Computed values

formula, case, functional, 3D migration energy barrier E_m [eV], maximum saddle-point energy of jumps in which the solute moves [eV], diffusion activation energy Q [eV], energy of vacancy formation [eV], solute–vacancy binding energy E_b (E_b > 0 for attraction) [eV]
fcc Cu, V_Cu-mediated Mg_Cu diffusion, r²SCAN, 0.81, 0.34, 1.82, 1.18, 0.17